Simulation summary

When K2AgSb (Cmcm) is calculated with DFT-PBE, the formation energy per atom is -0.42 eV/atom. We ran MACE-MPA-0 (machine-learned potential) on AlBiO₄ (I4̄, tetragonal) and found that its formation energy per atom is -1.63 eV/atom.